{"formula": "TiSHI", "sg": "R3m, no. 160", "xc": "rVV10", "calculated E_g [eV]": 0.7}